Computed values

Nb₂AlC MAX phase (space group P6₃/mmc, no. 194) was studied in PBEsol, where its mean atomic volume equals 14 Å3/atom.
Rb2CdPbTe4 (space group P4/nbm) was studied in sX-LDA, where its calculated band-gap energy equals 0.3 eV.
Within DD-PBE0, zinc-blende beryllium selenide (space group F-43m, no. 216) (-3% (111) biaxial strain) is found to have a calculated minimum direct band gap of 5.250 eV. As measured, unstrained BeSe (zincblende, F-43m) has a smallest direct gap of 5.5 eV (direct gap at zone centre).
ordered Sr₀.₈Ba₀.₂S (space group I4/mmm, no. 139) was studied in TASK, where its orientationally averaged effective hole mass (harmonic average) equals 0.661 m₀.
Within v2-sregTM, Fe₄TiSi₃ (space group P4/mmm, no. 123) (ε_biax = +2% in the (001) plane, all other strains zero) is found to have a DOS near EF (about ±0.2 eV) of 0.163 states/eV per atom.
Within PET-OMat-S (machine-learned potential), copper zinc tin sulphide (space group Aem2, no. 39) is found to have a ΔE vs. I-42m order of 68.81 meV/atom.
Within r2SCAN, ordered Hg₀.₁₂₅Mg₀.₈₇₅S₀.₇₅Se₀.₂₅ (space group P3m1, no. 156) is found to have a mean atomic volume of 24 Å3/atom.
YGa₄ (space group P2₁/m, no. 11) was studied in HSE06, where its calculated band-gap energy equals 0.0 eV.
Within HSE06, In₂Al₂NP₃ (space group Pmm2, no. 25) is found to have a calculated minimum direct band gap of 0.963 eV.
Ni₃AgSn₂Sb (space group Cm, no. 8) (ε_biax = +3% in the (100) plane, all other strains zero) was studied in optB86b-vdW, where its calculated band-gap energy equals 0.0 eV.
Within AK13, Zn₃Ga₃Si₂TaO₁₄ (space group P321, no. 150) (remark: doubtful) is found to have an orientationally averaged effective hole mass (harmonic average) of 8.580 m₀.
Be₄CdSe₅ (space group P3m1, no. 156) was studied in GFN1-xTB (tight binding), where its Voigt–Reuss–Hill shear modulus equals 41.29 GPa, its Young's modulus (Voigt–Reuss–Hill average) equals 104.2 GPa, its elastic constant C11 equals 137.0 GPa, its elastic constant C12 equals 42.04 GPa, its elastic constant C13 equals 33.87 GPa and its elastic constant C33 equals 161.9 GPa.